Simulation summary

According to DFT-PBEsol, tetragonal Hf2TiTaN4 [I-4m2, no. 119] (remark: without LO-TO splitting) has a highest phonon wavenumber at q = 0 (without LO–TO splitting) of 577 cm⁻¹.